crystal, symmetry, case, functional, remark, result
CaScPt2, Fm-3m, "wavelength: 633, thickness: 10", "PBEsol, for the best-conducting or the mean polarisation", above a zero of ε1 at 2.91 eV that is too damped to count, Epl of the lowest plasmon mode (best-conducting or average polarization) 10.94 eV
PON, Pna21, -, HSE06, -, ε∞ 2.93; frequency of the lowest Γ-point optical mode 153 cm^-1; highest Γ-point phonon frequency including LO–TO splitting 1527 cm^-1